When Ga4 Zn1 [P4/mmm] is calculated with r2SCAN meta-GGA, the mass density is 6.18 g/cm^3.

We ran r2SCAN+U on O19 P2 W5 [P2_1/c] and found that its mass density is 5.95 g/cm^3.

We ran r2SCAN meta-GGA on ZrV(PO4)3 [R3c] and found that its mass density is 3.00 g/cm^3.

When Ti3Nb2Mn3 [Immm] is calculated with r2SCAN meta-GGA, the mass density is 6.66 g/cm^3.

We ran r2SCAN meta-GGA on Mg2InGa9 [P4/mmm] (remark: elastically unstable) and found that its mass density is 5.88 g/cm^3.

When Mg1 Rh4 Zr3 [R-3m] is calculated with r2SCAN meta-GGA (remark: elastically unstable), the mass density is 8.60 g/cm^3.

We ran r2SCAN meta-GGA on Co1 Pd1 [Cmcm] and found that its mass density is 10.5 g/cm^3.

When Rh2 Sc1 Ti1 [P4/mmm] is calculated with r2SCAN meta-GGA (remark: elastically unstable), the mass density is 7.94 g/cm^3.